Calculated properties

Compound & Symmetry & Functional & Formation energy [eV/atom] \\
\hline
MgFeF$_5$ & C2/c & r2SCAN+U & -3.10 \\